Calculated properties

| Crystal | Space group | Theory | Total magnetic moment per atom [μB/atom] |
|---|---|---|---|
| Cu1 In2 O4 | Fd-3m | HSEsol | 0.1 |
| Fe1 La1 Ni4 | P-6m2 | DFT-PBEsol | 0.6 |